Calculated properties

Within r2SCAN meta-GGA, HfTiO4 [P-421m] is found to have a volume of 11.5 Å³ per atom. AsO2 [Pnma] was studied in evGW0 from r2SCAN, where its least direct gap by evGW0 equals 7.28 eV. SnFeLaCaO6 [Pc] was studied in r2SCAN meta-GGA, where its calculated band gap equals 1.67 eV. In6Ba11O3(111) surface [I4/mcm] was studied in r2SCAN meta-GGA, where its surface energy equals 0.58 J/m². Al5C3N [P63/mmc] was studied in r2SCAN, of the electrons alone, at long wavelengths, where its refractive index equals 2.553 and its birefringence equals 0.136. Ga4Pr3LaO12 [Pm] was studied in HSE06 hybrid DFT (remark: 4f moments left out), where its net magnetic moment equals 0.00 μB per atom. Within the study of a defect (r2SCAN, against HSE06's band edges), an interstitial C atom (C_i) in ZnMg5N4 [Pmmn] is found to have a defect's formation energy in mid-gap, under the growth that favours it of 3.10 eV and an interstitial's formation energy in mid-gap, from its element of 2.20 eV. Within r2SCAN meta-GGA, CaGaP [Pnma] is found to have a density of 3.59 g/cm³, an energy above competing phases of 12 meV/atom, a cohesive energy of 3.71 eV/atom and a states at Fermi level of 0.05 per eV per atom.